1. AcO₆ReTl₂ (C2/m): r2SCAN Tl 6s orbital occupancy per atom 1.7, occupied Tl 6s band center relative to the valence band maximum -3.44 eV, Tl 6p orbital occupancy per atom 0.5, occupied Tl 6p band center relative to the valence band maximum -2.81 eV, Ac 6d orbital occupancy per atom 1.2, occupied Ac 6d band center relative to the valence band maximum -3.64 eV
2. K₃O₆Sr₂W (P-1): r2SCAN+U E above hull 59 meV atom⁻¹, ρ 4.86 g/cc